Simulation summary

compound  symmetry  functional  modulus of rigidity [GPa]  Young's modulus E [GPa]  ν  theoretical density [g/cm3]  bulk modulus B [GPa]  universal anisotropy index A^U
Al₅Mn₂Sc  I4/mmm  r2SCAN  82.9  188  0.13  3.89  85.3  0.09
La₂PtRh₂Si₃  Amm2  r2SCAN  66.7  172  0.29  8.30  136  0.12
AlF₆PdRb  Pnma  r2SCAN  28.6  69.8  0.22  4.25  39.1  0.76
C15 Ir₂Lu  -  r2SCAN  101  265  0.31  17.9  226  0.23